First-principles data

According to r²SCAN, F at an interstitial site next to a substitutional Sb atom (F_{i}–Sb_{Si}) in c-Si (lowest-energy configuration for each charge state) has a relaxation volume (charge 0) of 19.4 Å³, a slope of the formation energy with tensile biaxial strain in the (001) plane (charge 0) of -149 meV/%, a slope of the formation energy with tensile strain under uniaxial stress along [110] (charge 0, minimum over orientations) of -71 meV/% and a slope of the formation energy with tensile strain under uniaxial stress along [110] (charge 0, maximum over orientations) of -68 meV/%.
At the GGA-PBEsol level, Ru at an interstitial site (Ru_{i}) in orthorhombic Si2N2O (Cmc21) (in the lowest-energy configuration along its migration path) (remark: a rival form or path lies close; not checked against measurements) shows a relaxation volume (charge +1, Fermi level at the valence band top) of -3.3 Å³ and a relaxation volume (charge +1, Fermi level at the conduction band bottom) of 7.1 Å³.
At the r²SCAN level, a divacancy (V2) (Va_{C}–Va_{C}) in cubic diamond (C) (lowest-energy configuration for each charge state) (remark: the spin is unsure) shows a relaxation volume (charge 0) of 0.0 Å³, a slope of the formation energy with tensile biaxial strain in the (001) plane (charge 0, minimum over orientations) of -108 meV/%, a slope of the formation energy with tensile biaxial strain in the (001) plane (charge 0, maximum over orientations) of 56 meV/%, a slope of the formation energy with tensile strain under uniaxial stress along [110] (charge 0, minimum over orientations) of -109 meV/% and a slope of the formation energy with tensile strain under uniaxial stress along [110] (charge 0, maximum over orientations) of 70 meV/%.
At the r²SCAN level, a substitutional Mg impurity at the Al site (Mg_{Al}) in cubic Al3Sc (Pm-3m) shows a relaxation volume (216-site supercell) of 6.1 Å³, a distance from the defect atom to the nearest Al atom of 2.91 Å and a Bader charge of the Mg defect atom of 1.47 e.
According to r²SCAN, the La self-interstitial (La_{i}) in cubic Al2La (Fd-3m) (forcing a single Al atom off its regular site) has a relaxation volume (192-site supercell) of 59.6 Å³ and a distance from the defect atom to the nearest Al atom of 2.98 Å.
At the r²SCAN level, off-center F on Ru's site in Ru (P63/mmc) (remark: another form has nearly the same energy) shows a relaxation volume (216-site supercell) of -0.1 Å³, a distance from the defect atom to the nearest Ru atom of 2.26 Å, a displacement of the F defect atom from the center of its site of 0.67 Å and a Bader charge of the F defect atom of -0.70 e.
According to r²SCAN, a vacant Si site next to a substitutional N impurity at the Si site (Va_{Si}–N_{Si}) in 4H-SiC (in the lowest-energy configuration along its migration path) (remark: not checked against measurements) has a relaxation volume (charge -2, Fermi level at the valence band top) of -8.6 Å³ and a relaxation volume (charge -2, Fermi level at the conduction band bottom) of -9.3 Å³.
At the r²SCAN level, Tc substituting for Hf in monoclinic HfO2 (P21/c) (most stable geometry for each charge state) (remark: not checked against measurements) shows a relaxation volume (charge -1, Fermi level at the valence band top) of 2.2 Å³ and a relaxation volume (charge -1, Fermi level at the conduction band bottom) of 1.3 Å³.
At the RPBE level, a substitutional Sc impurity at the Al site (Sc_{Al}) in B2 NiAl (Pm-3m) (remark: not checked against measurements) shows a relaxation volume of 7.9 Å³, a slope of the formation energy with tensile biaxial strain in the (001) plane of -51 meV/% and a slope of the formation energy with tensile strain under uniaxial stress along [100] of -15 meV/%.
At the DD-r2SCAN level, F on O's site next to a vacancy of Hf in HfSiO4 (I41/amd) (in its lowest form at each charge) (remark: not checked against measurements) shows a relaxation volume (charge -1, Fermi level at the valence band top) of 4.2 Å³, a relaxation volume (charge -1, Fermi level at the conduction band bottom) of 0.3 Å³, a slope of the formation energy with tensile biaxial strain in the (001) plane (charge -1, Fermi level at the valence band top) of -19 meV/%, a slope of the formation energy with tensile strain under uniaxial stress along [100] (charge -1, Fermi level at the valence band top, minimum over orientations) of -72 meV/% and a slope of the formation energy with tensile strain under uniaxial stress along [100] (charge -1, Fermi level at the valence band top, maximum over orientations) of 55 meV/%.
At the HSE level, Co at an interstitial site (Co_{i}) in hexagonal GaN (lowest-energy configuration for each charge state) (remark: not checked against measurements) shows a relaxation volume (charge +1, Fermi level at the valence band top) of 9.7 Å³, a relaxation volume (charge +1, Fermi level at the conduction band bottom) of 15.8 Å³, a slope of the formation energy with tensile biaxial strain in the (001) plane (charge +1, Fermi level at the valence band top) of -254 meV/% and a slope of the formation energy with tensile strain under uniaxial stress along [100] (charge +1, Fermi level at the valence band top) of -86 meV/%.
According to GGA-PBEsol, a substitutional Cu atom (Cu_{Ti}) in hcp Ti (remark: this method missed its lab check) has a relaxation volume of -6.1 Å³, a slope of the formation energy with tensile biaxial strain in the (001) plane of 56 meV/% and a slope of the formation energy with tensile strain under uniaxial stress along [100] of 16 meV/%.
According to r²SCAN, a substitutional Si impurity at the Sn site (Si_{Sn}) in rutile SnO2 (lowest-energy configuration for each charge state) (remark: not checked against measurements) has a relaxation volume (charge 0) of -14.1 Å³, a slope of the formation energy with tensile biaxial strain in the (001) plane (charge 0) of 166 meV/% and a slope of the formation energy with tensile strain under uniaxial stress along [100] (charge 0) of 33 meV/%.
At the r²SCAN level, O migration by the interstitial mechanism in Ni2Si (Pnma) (at the highest saddle for diffusion within the (001) plane, O next to 1 Si and 2 Ni) (remark: rough, from a coarse k-mesh) shows a relaxation volume of 12.0 Å³.
At the DD-r2SCAN level, a substitutional N impurity at the O site next to a substitutional C impurity at the O site (N_{O}–C_{O}) in bixbyite In2O3 (lowest-energy configuration for each charge state) (remark: not checked against measurements) shows a relaxation volume (charge +3, Fermi level at the valence band top) of 12.3 Å³, a relaxation volume (charge +3, Fermi level at the conduction band bottom) of 29.4 Å³, a slope of the formation energy with tensile biaxial strain in the (001) plane (charge +3, Fermi level at the valence band top, minimum over orientations) of -150 meV/%, a slope of the formation energy with tensile biaxial strain in the (001) plane (charge +3, Fermi level at the valence band top, maximum over orientations) of -130 meV/%, a slope of the formation energy with tensile strain under uniaxial stress along [110] (charge +3, Fermi level at the valence band top, minimum over orientations) of -71 meV/% and a slope of the formation energy with tensile strain under uniaxial stress along [110] (charge +3, Fermi level at the valence band top, maximum over orientations) of -29 meV/%.
At the HSE level, a vacant La site next to a substitutional Ge impurity at the La site (Va_{La}–Ge_{La}) in hexagonal La2O3 (P-3m1) (lowest-energy configuration for each charge state) (remark: energies and stresses disagree on it; not checked against measurements) shows a relaxation volume (charge -2, Fermi level at the valence band top) of 0.9 Å³ and a relaxation volume (charge -2, Fermi level at the conduction band bottom) of -0.8 Å³.